- GaP (space group F-43m, no. 216), knocked-on gallium atom, 13.1 eV PKA bonded to 4 P, 144-atom supercell, 0 K, recoil along [0.27 -0.77 1], 48° from the direction to a bonded neighbor, impact parameter 0.9 Å relative to the Ga atom 3.8 Å ahead, single trajectory: r2SCAN molecular dynamics kinetic energy of the struck atom (at 6.77 fs) 12.36 eV, kinetic energy of the struck atom (at 8.69 fs) 11.94 eV, kinetic energy of the struck atom (at 12.65 fs) 10.94 eV, kinetic energy of the struck atom (at 18.93 fs) 9.50 eV, kinetic energy of the struck atom (at 25.66 fs) 8.36 eV, kinetic energy of the struck atom (at 40.69 fs) 5.68 eV
- the aqueous cleavage of the Si-N bond of Si(CH3)(OH)2-NHSiH3 (a cluster model of SiCN) by HF with HCl, 3 further explicit waters, etchant at 1 mol/L, its parts already together, associative path: ωB97M-V/SMD//B3LYP-D4 (remark: this method missed its lab check) electronic energy of the reactant complex relative to the separated reactants -77.2 kJ/mol, electronic energy of the first transition state relative to the separated reactants (Si-F forms and H transfer) -54.7 kJ/mol, electronic energy of the intermediate relative to the separated reactants (adduct) -100.5 kJ/mol, electronic energy of the second transition state relative to the separated reactants (Si-N breaks) -95.0 kJ/mol, electronic energy of the product complex relative to the separated reactants -150.3 kJ/mol
- Al(CH3)2 adsorbed on Al/Ni-terminated NiAl(110) precovered with 2.4 acac per nm², 1.64 nm² cell, acac: acetylacetonate: r2SCAN+rVV10//rev-vdW-DF2 (remark: the same calculation in rev-vdW-DF2 missed its lab check on clean surfaces; the clean surface's cell may differ in width) change in adsorption energy from the clean surface (positive if weaker) -0.16 eV
- hydroxylated β-Ga2O3(010) at a terminal OH coverage of 5.8 nm⁻² and a bridging OH coverage of 5.8 nm⁻², Ga atom (in C2H5Ga; bonded to C, and to 4 O of the surface) of the adsorbed product of the step O-H* + O-GaEt2* → (O)2GaEt* + C2H6 (earlier: GaEt3 binds at O-H and loses Et as C2H6), areal coverage of 0.73 per square nanometer: PBEsol ΔSCF on r2SCAN+rVV10 geometries (remark: its lab check passed, but had no case like this; its calibration, in a metal, may not carry over; the product may have lower forms) core-level Ga 2p3/2 binding energy (from the vacuum level of the adsorbate-free surface, calibrated to one measured line) 1121.86 eV
- ZnInGaO4 (space group R3m, no. 160), Zn-site Co, ordered structure, neutral defect, 3 unpaired electrons, defect concentration 1 × 10²⁰ cm⁻³, directionally averaged: PBEsol (partly with r2SCAN force constants) + T-matrix and Boltzmann transport (remark: the same calculation in r2SCAN missed its lab check; leaves out scattering by the defect's spin or reorientation; the real, disordered material conducts heat much less well; probably a little high, from the phonon mesh; sensitive to a small gap between the defect's levels) reduction of the lattice thermal conductivity at 300 K 1.4 %, added thermal resistivity at 300 K 0.60 m K/kW
- 4H-SiC, Si-site Sc neighboring a C-site vacancy, 4H polytype, charge -2, spin 1/2, on the hexagonal site of C and the quasi-cubic site of Si, about Cs symmetry, nucleus: Si with 3 C at 1.91 to 1.92 Å, 2.67 Å from the atom with the most spin: HSE06 (remark: the isotropic part lacks core polarization) principal ²⁹Si hyperfine value (smallest in size) 24.8 MHz, principal ²⁹Si hyperfine value (middle in size) 25.4 MHz, principal ²⁹Si hyperfine value (largest in size) 28.1 MHz
- interstitial H near the interface of amorphous Y2O3 on amorphous SiO2, 3.8 Å into the amorphous Y2O3 from interface 1, bonded to 1 O at charge +2, bonded to 3 Y at charge -1: HSE06 (remark: one site in one model; its depth differs with its charge; this method missed its lab check) transition level above valence band of amorphous Y2O3 (+1/-1) 3.18 eV, transition level below conduction band of amorphous Y2O3 (+1/-1) 1.98 eV, transition level above valence band of amorphous SiO2 (+1/-1) 4.74 eV, transition level below conduction band of amorphous SiO2 (+1/-1) 2.74 eV
- Ga-Zn-O in the amorphous phase (Ga:Zn at. ratio 1:5), O atom (bonded to 4 Zn; 3.16 Å from the defect) at an O vacancy holding one H (charge +1; as H on metal; the missing O was bonded to 5 Zn; nearest metals Zn at 2.1 Å, Zn at 2.1 Å, Zn at 2.4 Å, Zn at 2.4 Å and Zn at 2.8 Å): HSE06 on r2SCAN geometries (remark: such values missed their lab check; a learned potential made the glass) quadrupole coupling C_Q of ¹⁷O -1.59 MHz